First-principles data

Compound, Space group, Case, experiment, Method, Remark, Result
WMoSeSTe2, P3m1, +1.6% uniaxial strain along [11-20], -, GLLB-SC, -, reciprocal of the direction-averaged inverse hole effective mass 1.041 m_0
intermetallic In₅Sn, "R32, #155", -, -, GGA-PBEsol, -, wavenumber of the lowest-lying optical phonon at the Brillouin zone centre (negative if imaginary) 31.06 cm⁻¹
Cd₃Br₄Cl₂, "P1̄, #2", -1.2% biaxial strain parallel to (100), -, rev-vdW-DF2, doubtful, reciprocal of the direction-averaged inverse hole effective mass 1.156 m_0
CsCl-type rubidium fluoride, -, -, "RbF (Fm-3m): bulk modulus 26.68 GPa (298 K, isothermal)", r²SCAN, -, K_0 38 GPa